Q: What does LDA give for Zr-doped PbTiO3 perovskite (2 Zr replacing Ti per 8 f.u.) (single SQS realization, relaxed to zero stress then held at constant strain, P4mm symmetry, a ≤ b ≤ c in the pseudocubic frame, monodomain state at 0 K) (remark: the same calculation in r2SCAN+rVV10 missed its lab check; functionals give different forms of the perovskite cell; the cell is polar, so this may be a frozen ferroelectric's response)?
A: The avg. static dielectric constant κ is 115, the static dielectric tensor component ε_aa is 160, the total (electronic + ionic) dielectric constant along b is 160 and the static permittivity parallel to the c axis is 24.4.

Q: What does r²SCAN+rVV10 give for Ca/W co-substituted HfO2 (monoclinic, P21/c) with cation fractions of 3.12% and 3.12%, respectively (unstressed, disorder represented by a single Hf30CaWO64 quasirandom cell)?
A: The one third of the trace of the static dielectric tensor at fixed strain is 17.9, the smallest principal component of the clamped static dielectric tensor is 14.5, the intermediate principal static dielectric constant at constant strain is 18.7 and the maximum principal static dielectric constant, strain-clamped is 20.4.

Q: What does r2SCAN give for monoclinic (P21/c) ZrO2 with Y on 3.12% of cation sites and H on 1.56% of anion sites (unstressed, disorder represented by a single Zr31YO63H quasirandom cell)?
A: The one third of the trace of the static dielectric tensor at fixed strain is 19.8, the smallest principal component of the clamped static dielectric tensor is 16.4, the intermediate principal static dielectric constant at constant strain is 20.7 and the maximum principal static dielectric constant, strain-clamped is 22.2.

Q: What does r²SCAN+rVV10 with PBEsol's Born charges and ε∞ give for Ruddlesden-Popper Sr5Ti4O13 with 1 La for Sr and 1 Al for Ti in 2 formula units (lowest arrangement found, stress-free, space group C2, the ideal Ruddlesden-Popper cell's axes a ≤ b, single domain at 0 K and fixed strain) (remark: this method missed its lab check; functionals disagree on whether it's polar; the cell is polar, so this may be a frozen ferroelectric's response)?
A: The avg. static dielectric constant κ is 124, the static dielectric tensor component ε_aa is 221, the total (electronic + ionic) dielectric constant along b is 117 and the static permittivity parallel to the c axis is 34.7.

Task: estimate the HSE06 result for Y/Cl co-substituted polar orthorhombic ZrO2, Y at 6.25% of the cation sublattice and Cl at 3.12% of the anion sublattice (unstressed, disorder represented by a single Zr30Y2O62Cl2 quasirandom cell).
Answer: one third of the trace of the static dielectric tensor at fixed strain 26.0, static dielectric tensor component ε_11 at fixed strain, with 1 along the long axis a 22.0, ε_22(0), electronic plus ionic, at fixed strain 27.6 and κ along the polar axis c (static, fixed strain) 28.5

Q: What does LDA give for the Ruddlesden–Popper (RP) compound Ba4Hf3O10 ((001) film at +2% biaxial strain, space group Cmce, the ideal Ruddlesden-Popper cell's axes a ≤ b, single domain at 0 K and fixed strain) (remark: not checked against measurements; functionals give different space groups)?
A: The avg. static dielectric constant κ is 53.7, the static k value in the film thickness direction is 22.2, the static dielectric tensor component ε_aa is 69.5, the total (electronic + ionic) dielectric constant along b is 69.5 and the static permittivity parallel to the c axis is 22.2.

Task: estimate the r²SCAN+rVV10 with PBEsol's Born charges and ε∞ result for perovskite BaZrO3 with 2 Sc substituting for Zr and 1 O vacancy per 8 formula units (lowest-energy arrangement among those sampled, no residual stress, space group P4/mmm, pseudocubic axes a ≤ b ≤ c, single domain, 0 K, constant-strain conditions) (remark: this method missed its lab check; functionals disagree on whether it's polar; its symmetry isn't settled).
Answer: avg. static dielectric constant κ 41.2, static dielectric tensor component ε_aa 40.4, total (electronic + ionic) dielectric constant along b 40.4 and static permittivity parallel to the c axis 42.9